Relaxed structures from a DFT study of these cases:
- an O vacancy with added 2 H near the interface of Al2SiO5 on GaN(0001)
- an O vacancy near the interface of Al2SiO5 on GaN(0001)

They can include metastable forms and reference structures, such as a clean host or a free molecule. Learned potentials proposed many of the starting structures, and made any amorphous part.

A periodic cell (Al30Ga75H6N75O75Si15, charge +2), relaxed in r2SCAN:
276
Lattice="11.4785 0 0 -0.4415 11.47 0 0.5053 -0.5656 23.5528" pbc="T T T"
N 3.591 0.924 0.038
N 0.998 10.134 0.041
N 0.478 1.664 0.066
N 2.71 3.963 0.085
N 8.08 5.554 0.074
N 10.286 7.844 0.054
N 7.248 8.615 0.054
N 9.386 10.875 0.078
Ga 8.46 0.722 0.506
Ga 5.387 1.5 0.498
Ga 7.575 3.738 0.566
Ga 4.52 4.514 0.586
Ga 1.43 5.293 0.637
Ga 9.88 6.008 0.624
Ga 3.643 7.534 0.583
Ga 5.857 9.838 0.586
Ga 2.813 10.563 0.618
Ga 2.252 2.195 0.703
Ga 10.697 2.999 0.67
Ga 6.715 6.834 0.652
Ga 0.592 8.326 0.654
Ga 8.951 9.085 0.735
Ga -0.327 11.38 0.728
N 8.473 0.684 2.486
N 5.403 1.445 2.48
N 7.602 3.737 2.526
N 5.853 9.878 2.545
N 2.298 2.191 2.628
N 10.694 2.974 2.609
N 4.52 4.494 2.556
N 1.434 5.29 2.588
N 9.832 6.034 2.577
N 6.732 6.807 2.598
N 3.623 7.555 2.558
N 0.569 8.325 2.59
N 8.955 9.097 2.649
N 2.761 10.615 2.573
N -0.342 11.375 2.645
Ga 6.719 0.188 3.183
Ga 3.653 0.925 3.21
Ga 8.913 2.461 3.189
Ga 5.838 3.222 3.179
Ga 2.76 3.995 3.207
Ga 11.148 4.762 3.229
Ga 8.055 5.519 3.198
Ga 4.956 6.279 3.191
Ga 1.886 7.056 3.249
Ga 10.281 7.81 3.241
Ga 7.165 8.591 3.222
Ga 4.085 9.338 3.197
Ga 1.004 10.108 3.245
Ga 9.353 10.896 3.239
Ga 0.534 1.696 3.266
N 6.722 0.176 5.149
N 8.925 2.45 5.149
N 5.838 3.218 5.141
N 3.641 0.928 5.174
N 0.54 1.689 5.214
N 2.752 3.985 5.171
N 11.148 4.749 5.178
N 8.056 5.511 5.154
N 4.955 6.277 5.151
N 1.873 7.053 5.198
N 10.274 7.818 5.19
N 7.163 8.584 5.174
N 4.076 9.342 5.162
N 0.988 10.112 5.195
N 9.363 10.887 5.189
Ga 11.575 -0.098 5.839
Ga 8.479 0.681 5.821
Ga 5.401 1.446 5.808
Ga 2.314 2.204 5.817
Ga 10.684 2.968 5.805
Ga 7.602 3.724 5.783
Ga 4.522 4.497 5.792
Ga 1.435 5.26 5.807
Ga 9.821 6.027 5.793
Ga 6.72 6.785 5.778
Ga 3.651 7.555 5.806
Ga 0.559 8.334 5.836
Ga 8.932 9.091 5.802
Ga 5.838 9.86 5.798
Ga 2.755 10.614 5.821
N 7.603 3.711 7.738
N 9.832 6.027 7.742
N 6.719 6.772 7.731
N 11.565 -0.107 7.813
N 8.479 0.671 7.786
N 5.392 1.446 7.774
N 2.301 2.199 7.792
N 10.684 2.964 7.767
N 4.519 4.493 7.757
N 1.436 5.259 7.767
N 3.652 7.548 7.765
N 0.571 8.346 7.8
N 8.938 9.081 7.758
N 5.833 9.852 7.759
N 2.74 10.611 7.792
Ga 8.055 5.5 8.341
Ga 6.707 0.162 8.397
Ga 3.632 0.919 8.409
Ga 0.518 1.687 8.397
Ga 8.921 2.46 8.413
Ga 5.846 3.235 8.407
Ga 2.763 3.992 8.396
Ga 11.146 4.748 8.37
Ga 4.969 6.266 8.403
Ga 1.887 7.044 8.381
Ga 10.274 7.813 8.374
Ga 7.166 8.553 8.36
Ga 4.07 9.332 8.4
Ga 9.345 10.853 8.431
Ga 0.988 10.127 8.478
N 11.161 4.746 10.343
N 8.081 5.485 10.26
N 1.9 7.038 10.345
N 10.315 7.803 10.325
N 7.16 8.533 10.289
N 6.676 0.161 10.373
N 3.615 0.919 10.383
N 0.495 1.681 10.374
N 8.931 2.455 10.386
N 5.84 3.247 10.375
N 2.758 3.994 10.381
N 4.959 6.256 10.39
N 4.057 9.317 10.363
N 9.299 10.843 10.414
N 0.974 10.155 10.524
Ga 5.374 1.463 10.944
Ga 2.27 2.2 10.889
Ga 1.436 5.271 10.94
Ga 9.811 6.033 10.859
Ga 5.85 9.801 10.917
Ga 11.469 -0.074 11.043
Ga 8.425 0.691 10.976
Ga 10.681 2.987 10.97
Ga 4.523 4.496 11.043
Ga 6.765 6.751 10.956
Ga 3.654 7.541 10.951
Ga 0.582 8.308 10.963
Ga 8.907 9.004 11.006
Ga 7.614 3.764 11.054
Ga 2.809 10.608 11.108
H 8.992 8.7 12.503
H 7.678 3.748 12.612
O 6.911 6.387 12.708
O 5.861 9.576 12.716
O 5.289 1.661 12.842
O 2.167 2.153 12.769
O 9.831 5.825 12.76
O 1.026 8.134 12.8
O 11.017 0.394 12.906
O 8.165 0.827 12.882
O 11.042 3.186 12.896
O 1.234 5.447 12.867
O 3.545 7.25 12.917
O 3.347 10.559 12.884
O 4.228 4.226 12.953
H 4.358 7.554 13.347
Al 11.15 4.863 13.448
Al 0.543 1.802 13.521
Al 3.769 2.311 13.62
Al 8.255 5.874 13.626
Al 6.707 1.252 13.814
Al 2.08 6.678 13.832
Al 9.483 0.117 13.893
O 8.051 10.017 14.104
Si 0.575 8.855 14.185
Si 6.402 9.798 14.168
O 10.511 9.023 14.382
O 1.351 10.241 14.4
Si 2.861 10.88 14.367
Si 4.339 4.802 14.494
O 3.371 0.976 14.703
O 8.614 4.624 14.826
O 6.346 -0.235 14.87
O 8.158 7.188 14.886
O 7.021 2.439 14.987
O 5.561 5.688 14.979
Al 8.941 8.756 14.972
O 2.977 5.582 15.072
O 1.097 7.566 15.128
O 0.677 1.691 15.201
O 4.076 3.3 15.158
O 11.155 5.237 15.234
O 5.936 8.643 15.184
O 9.584 0.714 15.473
Al 6.495 7.037 15.556
O 3.564 10.327 15.807
Si 9.702 4.748 15.951
Si 6.634 2.474 16.517
Al 11.548 6.716 16.48
O 8.855 9.393 16.524
Al 5.596 -0.349 16.596
Al 1.025 0.766 16.557
Al 3.553 2.398 16.738
O 10.053 3.329 16.701
O 5.276 1.518 16.753
O 0.739 10.517 16.826
O 1.789 3.494 16.866
Al 2.781 5.035 16.946
O 9.686 6.086 16.935
Al 9.457 1.44 16.997
O 6.569 3.931 17.152
O 2.639 0.955 17.311
O 1.465 6.151 17.407
O 6.675 6.85 17.37
Al 2.649 10.631 17.388
O 7.714 1.618 17.453
O 11.145 8.093 17.484
Al 11.694 3.227 17.555
O 3.88 6.638 17.629
O 6.546 10.236 17.639
O 11.282 1.391 17.828
O 3.983 3.882 17.763
Si 8.148 9.793 17.865
Si 0.37 9.413 17.978
Al 8.492 6.74 18.225
O 2.015 9.055 18.19
O 4.216 10.823 18.17
O 9.297 -0.209 18.345
Si 5.326 6.94 18.398
Al 2.387 7.316 18.438
Al 5.561 4.08 18.571
O 8.29 8.433 18.777
O 11.265 4.145 18.956
O 5.106 8.356 19.096
O 8.792 5.31 19.24
Al 5.463 10.119 19.182
O 11.212 10.232 19.175
Al 10.742 0.207 19.263
Al 7.548 1.726 19.348
O 9.165 2.549 19.271
O 5.56 5.664 19.381
O 6.202 2.814 19.592
Si 9.763 4.073 19.57
O 7.045 0.083 19.946
O 2.074 6.937 20.038
O 10.689 0.931 20.91
O 5.334 10.005 21.053
O 10.16 3.777 21.189
O 1.745 -0.383 21.291
O 7.707 2.013 21.28
O 1.423 2.572 21.307
O 2.338 4.726 21.314
O 9.385 7.327 21.27
O 8.031 9.866 21.309
O 4.62 2.603 21.39
O 0.251 6.005 21.446
O 4.087 6.673 21.44
O 6.349 7.533 21.361
O 0.24 8.637 21.436
O 2.927 9.008 21.366
Si 6.246 2.937 21.495
O 6.663 4.491 21.451
Si 2.455 6.353 21.489
Si 6.734 10.793 21.469
Al 9.459 2.144 21.586
Al 0.472 4.233 21.612
Al 5.702 5.912 21.585
Al 4.61 8.451 21.611
Al 7.935 8.158 21.714
Al 0.85 0.991 21.765
Al 3.064 3.2 21.791
Si 10.87 7.309 21.847
Si 1.521 9.582 21.82
H 4.04 0.356 22.57
H 8.547 5.009 22.606
H 9.902 10.23 22.612
N 7.175 -0.339 23.239
N 6.33 2.694 23.394
N 2.336 6.523 23.357
N 9.472 1.939 23.452
N 11.693 4.167 23.524
N 5.488 5.729 23.546
N 4.631 8.74 23.527

A periodic cell (Al30Ga75H6N75O75Si15, charge +2), relaxed in r2SCAN:
276
Lattice="11.4785 0 0 -0.4415 11.47 0 0.5053 -0.5656 23.5528" pbc="T T T"
N 3.587 0.919 0.04
N 4.978 6.288 -0.002
N 0.994 10.129 0.041
N 0.473 1.656 0.067
N 2.705 3.956 0.088
N 8.075 5.547 0.079
N 10.282 7.837 0.058
N 7.244 8.606 0.058
N 9.382 10.867 0.084
Ga 8.457 0.716 0.511
Ga 5.383 1.492 0.503
Ga 7.572 3.73 0.568
Ga 4.514 4.508 0.592
Ga 1.426 5.288 0.64
Ga 9.875 6.001 0.627
Ga 3.638 7.529 0.582
Ga 5.854 9.831 0.588
Ga 2.809 10.557 0.618
Ga 2.247 2.188 0.706
Ga 10.692 2.992 0.67
Ga 6.71 6.827 0.656
Ga 0.588 8.321 0.656
Ga 8.946 9.077 0.739
Ga -0.331 11.373 0.73
N 8.467 0.678 2.491
N 5.396 1.438 2.485
N 7.597 3.73 2.53
N 5.847 9.873 2.547
N 2.292 2.184 2.63
N 10.688 2.968 2.61
N 4.514 4.488 2.56
N 1.427 5.284 2.59
N 9.826 6.028 2.581
N 6.726 6.801 2.603
N 3.617 7.549 2.557
N 0.563 8.321 2.59
N 2.755 10.61 2.573
N -0.347 11.369 2.647
N 8.949 9.091 2.654
Ga 6.713 0.182 3.187
Ga 3.646 0.918 3.214
Ga 8.908 2.455 3.193
Ga 5.832 3.216 3.181
Ga 2.752 3.988 3.209
Ga 11.142 4.755 3.23
Ga 8.049 5.512 3.201
Ga 4.949 6.273 3.192
Ga 1.879 7.05 3.247
Ga 10.276 7.804 3.242
Ga 7.158 8.586 3.225
Ga 4.078 9.333 3.195
Ga 0.999 10.103 3.248
Ga 9.348 10.892 3.241
Ga 0.528 1.69 3.268
N 5.832 3.212 5.144
N 6.715 0.172 5.153
N 3.633 0.921 5.178
N 0.532 1.684 5.216
N 8.918 2.444 5.154
N 2.743 3.978 5.17
N 11.14 4.743 5.179
N 8.049 5.505 5.16
N 4.946 6.271 5.152
N 1.864 7.048 5.194
N 10.268 7.813 5.19
N 7.153 8.58 5.179
N 4.067 9.338 5.157
N 0.982 10.109 5.198
N 9.357 10.884 5.191
Ga 11.568 -0.102 5.842
Ga 8.471 0.676 5.826
Ga 5.393 1.441 5.812
Ga 2.306 2.198 5.821
Ga 10.677 2.963 5.81
Ga 7.594 3.717 5.785
Ga 4.511 4.489 5.789
Ga 1.428 5.255 5.807
Ga 9.817 6.023 5.792
Ga 6.71 6.781 5.777
Ga 3.64 7.553 5.8
Ga 0.553 8.329 5.837
Ga 8.927 9.087 5.799
Ga 5.823 9.857 5.8
Ga 2.75 10.607 5.827
N 7.595 3.707 7.744
N 9.827 6.024 7.744
N 6.707 6.769 7.736
N 3.638 7.546 7.75
N 11.556 -0.11 7.816
N 8.47 0.667 7.795
N 5.383 1.442 7.778
N 2.291 2.192 7.795
N 10.674 2.96 7.774
N 4.506 4.481 7.753
N 1.427 5.255 7.763
N 0.563 8.343 7.797
N 8.933 9.08 7.754
N 5.813 9.85 7.76
N 2.737 10.602 7.798
Ga 8.053 5.495 8.322
Ga 7.156 8.566 8.334
Ga 6.695 0.157 8.402
Ga 3.623 0.911 8.415
Ga 0.511 1.683 8.403
Ga 8.913 2.455 8.419
Ga 5.833 3.23 8.408
Ga 2.748 3.986 8.398
Ga 11.143 4.744 8.374
Ga 4.936 6.262 8.385
Ga 1.883 7.041 8.39
Ga 10.27 7.812 8.372
Ga 4.054 9.311 8.429
Ga 9.339 10.849 8.436
Ga 0.982 10.124 8.477
N 11.15 4.742 10.348
N 8.076 5.493 10.259
N 1.893 7.035 10.328
N 10.306 7.806 10.324
N 7.152 8.549 10.269
N 6.667 0.153 10.377
N 3.608 0.913 10.386
N 0.484 1.679 10.382
N 8.917 2.456 10.404
N 5.832 3.242 10.381
N 2.738 3.991 10.382
N 4.94 6.244 10.358
N 4.041 9.283 10.388
N 9.291 10.836 10.427
N 0.968 10.159 10.514
Ga 6.731 6.76 10.769
Ga 5.365 1.453 10.95
Ga 2.263 2.195 10.896
Ga 9.816 6.035 10.852
Ga 0.589 8.307 10.945
Ga 5.821 9.796 10.926
Ga 11.467 -0.08 11.047
Ga 8.413 0.681 10.986
Ga 10.677 2.986 10.982
Ga 7.601 3.761 11.035
Ga 4.496 4.494 11.031
Ga 1.43 5.287 10.956
Ga 8.899 8.998 11.007
Ga 3.636 7.508 11.104
Ga 2.804 10.594 11.114
H 8.934 8.631 12.498
H 7.667 3.874 12.612
O 6.863 6.366 12.626
O 5.915 9.585 12.719
O 5.301 1.647 12.846
O 2.17 2.152 12.778
O 9.763 5.788 12.758
O 1.041 8.169 12.765
O 11.02 0.387 12.911
O 8.172 0.836 12.89
O 11.026 3.179 12.909
O 4.255 4.181 12.942
O 1.187 5.451 12.871
O 3.605 7.03 12.879
O 3.35 10.592 12.888
H 6.027 6.536 13.091
Al 0.545 1.799 13.526
Al 11.126 4.862 13.455
Al 3.784 2.313 13.622
Al 8.224 5.769 13.655
Al 6.71 1.241 13.825
Al 2.164 6.671 13.764
Al 9.489 0.117 13.898
O 8.076 10.014 14.105
Si 0.6 8.834 14.171
Si 6.42 9.801 14.181
O 10.528 8.946 14.399
O 1.354 10.234 14.411
Si 2.86 10.885 14.375
Si 4.34 4.82 14.464
O 3.375 0.986 14.721
O 8.095 7.153 14.811
O 6.361 -0.235 14.88
O 8.608 4.577 14.87
O 5.623 5.705 14.865
Al 8.938 8.71 14.94
O 7.03 2.432 14.991
O 2.996 5.555 15.096
O 1.147 7.543 15.089
O 0.671 1.675 15.204
O 4.116 3.309 15.153
O 11.132 5.247 15.239
O 5.976 8.669 15.227
O 9.584 0.701 15.483
Al 6.475 7.055 15.612
O 3.571 10.333 15.812
Si 9.701 4.744 15.989
Al 0.112 6.724 16.428
Si 6.644 2.47 16.522
O 8.807 9.295 16.512
Al 5.601 -0.365 16.601
Al 1.04 0.774 16.569
Al 3.575 2.381 16.716
O 10.063 3.327 16.734
O 5.293 1.506 16.758
O 0.751 10.525 16.839
O 1.777 3.477 16.865
Al 2.774 5.01 16.928
O 9.655 6.093 16.94
Al 9.467 1.414 17.01
O 6.56 3.93 17.151
O 2.654 0.955 17.32
O 1.469 6.137 17.398
O 6.667 6.838 17.396
O 11.162 8.089 17.439
Al 2.656 10.628 17.394
O 7.729 1.625 17.467
Al 11.699 3.22 17.588
O 3.889 6.635 17.634
O 6.55 10.226 17.648
O 11.287 1.381 17.845
O 3.978 3.868 17.756
Si 8.148 9.763 17.857
Si 0.38 9.4 17.968
Al 8.502 6.734 18.248
O 2.023 9.041 18.184
O 4.222 10.814 18.178
O 9.319 -0.24 18.31
Si 5.317 6.931 18.426
Al 2.387 7.301 18.431
Al 5.55 4.069 18.573
O 8.292 8.424 18.801
O 11.271 4.134 18.992
O 5.108 8.35 19.121
Al 5.47 10.114 19.19
O 11.209 10.194 19.175
Al 10.748 0.174 19.265
O 9.164 2.539 19.311
O 8.795 5.3 19.257
Al 7.542 1.725 19.36
O 5.549 5.648 19.398
O 6.194 2.808 19.595
Si 9.764 4.065 19.595
O 7.062 0.072 19.947
O 2.075 6.927 20.034
O 10.685 0.911 20.909
O 5.336 10.006 21.061
O 10.154 3.772 21.213
O 1.738 -0.391 21.287
O 7.692 2 21.293
O 1.418 2.563 21.311
O 2.336 4.718 21.317
O 9.383 7.316 21.274
O 8.034 9.858 21.321
O 4.615 2.591 21.396
O 4.083 6.668 21.444
O 6.348 7.522 21.365
O 0.238 8.628 21.439
O 2.925 9.004 21.365
Si 6.239 2.929 21.509
O 6.659 4.482 21.46
O 0.254 5.999 21.451
Si 2.449 6.346 21.488
Si 6.738 10.788 21.477
Al 9.452 2.131 21.579
Al 0.47 4.225 21.615
Al 5.696 5.903 21.59
Al 4.608 8.447 21.608
Al 7.934 8.148 21.718
Al 0.844 0.982 21.767
Al 3.059 3.191 21.795
Si 1.518 9.576 21.82
Si 10.868 7.301 21.852
H 4.039 0.352 22.572
H 8.542 5.001 22.611
H 9.896 10.223 22.617
N 7.173 -0.345 23.246
N 9.467 1.93 23.45
N 6.324 2.688 23.403
N 2.332 6.517 23.359
N 11.69 4.16 23.528
N 4.628 8.734 23.527

A periodic cell (Al30Ga75H6N75O75Si15, charge +4), relaxed in r2SCAN:
276
Lattice="11.4785 0 0 -0.4415 11.47 0 0.5053 -0.5656 23.5528" pbc="T T T"
N 3.587 0.907 0.036
N 0.981 10.118 0.04
N 0.472 1.648 0.075
N 2.708 3.942 0.078
N 8.073 5.535 0.085
N 10.268 7.825 0.053
N 7.229 8.596 0.06
N 9.373 10.857 0.09
Ga 8.449 0.692 0.534
Ga 5.382 1.482 0.497
Ga 7.566 3.731 0.59
Ga 4.516 4.497 0.575
Ga 1.417 5.271 0.625
Ga 9.872 5.993 0.618
Ga 6.697 6.813 0.639
Ga 3.634 7.508 0.562
Ga 5.84 9.816 0.587
Ga 2.801 10.541 0.604
Ga 2.249 2.178 0.696
Ga 10.7 2.983 0.689
Ga 0.571 8.312 0.652
Ga 8.936 9.063 0.731
Ga -0.336 11.361 0.727
N 8.471 0.673 2.512
N 5.4 1.439 2.487
N 2.296 2.181 2.626
N 10.694 2.966 2.629
N 7.597 3.733 2.552
N 4.518 4.484 2.558
N 1.428 5.28 2.585
N 9.826 6.026 2.586
N 6.727 6.799 2.602
N 3.619 7.544 2.553
N 0.561 8.317 2.594
N 5.847 9.87 2.552
N 2.756 10.605 2.569
N -0.345 11.364 2.649
N 8.949 9.086 2.653
Ga 6.713 0.177 3.18
Ga 3.647 0.912 3.195
Ga 8.911 2.455 3.189
Ga 5.832 3.217 3.177
Ga 2.754 3.987 3.19
Ga 11.147 4.76 3.222
Ga 8.05 5.52 3.2
Ga 4.951 6.275 3.177
Ga 1.883 7.049 3.233
Ga 10.277 7.805 3.237
Ga 7.16 8.584 3.215
Ga 4.079 9.328 3.182
Ga 1.003 10.099 3.238
Ga 9.354 10.881 3.236
Ga 0.535 1.682 3.258
N 6.726 0.177 5.156
N 3.639 0.921 5.169
N 0.542 1.683 5.214
N 8.926 2.458 5.166
N 5.84 3.225 5.158
N 2.749 3.984 5.167
N 11.15 4.757 5.182
N 8.054 5.521 5.183
N 4.955 6.286 5.154
N 1.877 7.058 5.196
N 10.276 7.825 5.201
N 7.165 8.589 5.183
N 4.08 9.344 5.162
N 0.993 10.111 5.2
N 9.37 10.88 5.194
Ga 11.58 -0.103 5.831
Ga 8.49 0.676 5.795
Ga 5.395 1.443 5.776
Ga 2.317 2.2 5.795
Ga 10.699 2.972 5.778
Ga 7.605 3.732 5.772
Ga 4.512 4.509 5.762
Ga 1.44 5.27 5.789
Ga 9.831 6.038 5.781
Ga 6.712 6.803 5.771
Ga 3.651 7.564 5.795
Ga 0.565 8.336 5.83
Ga 8.933 9.092 5.805
Ga 5.836 9.862 5.788
Ga 2.76 10.608 5.811
N 4.506 4.519 7.746
N 11.573 -0.108 7.819
N 8.509 0.676 7.773
N 5.386 1.454 7.754
N 2.309 2.197 7.783
N 10.709 2.979 7.753
N 7.612 3.734 7.794
N 1.443 5.282 7.76
N 9.845 6.048 7.754
N 6.711 6.811 7.759
N 3.665 7.567 7.772
N 0.584 8.355 7.81
N 8.938 9.088 7.785
N 5.839 9.877 7.767
N 2.756 10.604 7.8
Ga 6.729 0.196 8.347
Ga 8.97 2.447 8.341
Ga 5.802 3.241 8.315
Ga 11.164 4.761 8.345
Ga 8.068 5.565 8.278
Ga 3.631 0.911 8.39
Ga 0.53 1.686 8.375
Ga 2.747 3.994 8.359
Ga 4.955 6.283 8.395
Ga 1.908 7.062 8.381
Ga 10.295 7.837 8.377
Ga 7.162 8.6 8.375
Ga 4.089 9.339 8.418
Ga 9.363 10.856 8.441
Ga 1.003 10.136 8.476
N 6.726 0.252 10.301
N 2.736 3.988 10.342
N 11.176 4.764 10.326
N 8.082 5.559 10.282
N 10.341 7.826 10.346
N 3.627 0.911 10.379
N 0.49 1.688 10.353
N 8.967 2.486 10.39
N 5.815 3.277 10.351
N 4.965 6.252 10.418
N 1.948 7.06 10.358
N 7.142 8.597 10.354
N 4.112 9.323 10.412
N 0.999 10.174 10.538
N 9.313 10.851 10.453
Ga 7.612 3.767 10.552
Ga 9.86 6.051 10.836
Ga 5.377 1.477 10.88
Ga 2.267 2.19 10.853
Ga 1.453 5.296 10.917
Ga 6.745 6.801 10.881
Ga 5.867 9.939 10.92
Ga 8.459 0.715 11.004
Ga 10.73 3.014 10.975
Ga 4.462 4.491 11.014
Ga 0.626 8.328 10.966
Ga 8.934 9.018 11.046
Ga 11.496 -0.06 11.061
Ga 3.682 7.553 11.051
Ga 2.831 10.599 11.142
H 8.911 8.538 12.511
O 2.164 2.074 12.726
O 9.767 5.718 12.716
O 6.084 10.556 12.71
O 5.325 1.704 12.782
O 1.238 5.508 12.836
O 6.863 6.533 12.772
O 1.172 8.185 12.792
O 11.051 0.449 12.903
O 8.28 1.036 12.907
O 11.076 3.213 12.899
O 4.064 4.101 12.89
O 3.452 10.363 12.892
O 3.791 7.127 13.02
Al 11.184 4.892 13.427
Al 0.576 1.818 13.525
Al 6.64 0.901 13.609
Al 3.746 2.223 13.56
Al 8.362 6.212 13.674
Al 2.141 6.743 13.783
Al 5.454 7.02 13.811
Al 9.556 0.236 13.932
Si 6.553 9.911 14.115
O 8.18 10.089 14.069
Si 0.644 8.909 14.169
O 10.611 9.288 14.265
Si 4.109 4.69 14.436
O 1.464 10.248 14.433
Si 2.99 10.775 14.371
O 5.934 8.523 14.514
O 3.533 0.865 14.608
H 6.287 3.148 14.555
O 5.429 5.529 14.717
H 8.104 3.796 14.794
O 6.877 2.446 14.884
O 8.529 4.674 14.867
O 8.688 7.3 14.887
Al 9.137 8.911 15.05
O 6.492 -0.26 15.05
O 3.991 3.208 15.122
O 2.855 5.534 15.074
O 1.079 7.577 15.084
O 0.778 1.728 15.193
O 11.077 5.289 15.188
O 9.592 0.904 15.489
O 3.652 10.263 15.848
Si 9.73 4.812 16.039
Al 11.546 6.764 16.465
O 8.871 9.7 16.509
Al 1.024 0.772 16.552
Si 6.551 2.395 16.592
Al 5.611 -0.385 16.696
O 5.213 1.487 16.737
O 10.064 3.361 16.666
Al 3.484 2.442 16.785
O 0.755 10.534 16.81
O 1.801 3.526 16.926
Al 2.783 5.094 17.028
O 9.693 6.076 17.028
Al 9.455 1.446 17.117
O 6.553 3.891 17.073
O 2.646 0.954 17.277
O 11.076 8.183 17.333
O 7.654 1.518 17.373
O 1.435 6.206 17.424
Al 2.644 10.623 17.395
Al 11.7 3.227 17.584
O 4.019 3.897 17.732
O 3.857 6.6 17.677
O 6.698 6.734 17.713
O 6.513 10.173 17.703
O 11.302 1.396 17.829
Si 0.339 9.43 17.942
Si 8.155 9.832 17.898
O 1.974 9.053 18.19
O 4.188 10.827 18.227
Al 8.387 6.722 18.29
O 9.244 -0.128 18.427
Si 5.31 6.896 18.504
Al 2.399 7.341 18.489
Al 5.589 4.107 18.571
O 8.397 8.473 18.739
O 11.252 4.132 18.972
O 9.161 2.513 19.076
O 11.171 10.227 19.144
O 4.954 8.32 19.189
Al 5.407 10.068 19.242
Al 10.736 0.21 19.305
O 8.755 5.253 19.268
Al 7.563 1.677 19.371
O 6.243 2.808 19.536
O 5.364 5.587 19.531
Si 9.734 4.026 19.553
O 7 0.072 19.98
O 2.042 6.928 20.072
O 10.676 0.924 20.944
O 5.319 9.987 21.097
O 7.752 2.024 21.248
O 10.133 3.688 21.159
O 1.706 -0.409 21.279
O 1.433 2.548 21.296
O 2.315 4.713 21.321
O 9.356 7.309 21.268
O 6.338 7.499 21.336
O 8.015 9.844 21.314
O 4.648 2.644 21.363
O 11.668 5.96 21.44
O 0.221 8.607 21.433
O 2.912 9.01 21.369
Si 6.276 2.943 21.506
O 6.719 4.483 21.463
Al 5.678 5.869 21.516
Si 2.442 6.335 21.512
O 4.061 6.666 21.498
Si 6.722 10.77 21.491
Al 0.454 4.203 21.593
Al 4.589 8.424 21.601
Al 9.468 2.103 21.682
Al 7.911 8.133 21.72
Al 0.854 0.978 21.777
Al 3.071 3.194 21.779
Si 10.842 7.281 21.839
Si 1.497 9.56 21.816
H 4.041 0.334 22.568
H 8.524 4.981 22.616
H 9.883 10.216 22.624
N 7.173 -0.354 23.256
N 6.338 2.671 23.391
N 2.307 6.502 23.37
N 9.46 1.915 23.516
N 11.677 4.139 23.518
N 5.48 5.7 23.532
N 4.619 8.718 23.53
